HoTi3Sn (Pmma); r2SCAN (remark: 4f moments left out); magnetic moment per atom: 0.14 μB per atom
CrTi2N4 (Fd-3m), (111) surface; r2SCAN; E_surf: 1.32 J/m²
hexagonal PtAg3SbTe4 (#194); r²SCAN+rVV10; E_form: -0.04 eV atom⁻¹
orthorhombic Y2LiO3 (#65); HSE06; computed VBM–CBM gap: 0.00 eV